Simulation summary

Q: What does r2SCAN shifted to the HSE06 gap give for tetragonal GdAmV2O8 in I-4m2?
A: The refractive index at 589 nm (across c) is 2.02 and the refractive index at 589 nm (along c) is 2.18.

Q: What does r2SCAN give for tetragonal Pd5GaTe in P4/mmm?
A: The field gradient Vzz (Ga) is -1.50 ×10²¹ V/m², the field gradient's asymmetry (Ga) is 0.00, the quadrupole coupling size (Ga) is 6.20 MHz, the highest NQR line (Ga) is 3.10 MHz, the field gradient Vzz (Te) is 5.12 ×10²¹ V/m² and the field gradient's asymmetry (Te) is 0.00.

Q: What does HSE06 give for monoclinic KNa(SH)2 in C2/m?
A: The calculated band gap is 4.33 eV.

Q: What does r2SCAN+U shifted to the HSE06 gap give for ZnTiMo(PO4)3 in R3c?
A: The refractive index at 589 nm (across c) is 1.86 and the refractive index at 589 nm (along c) is 0.78.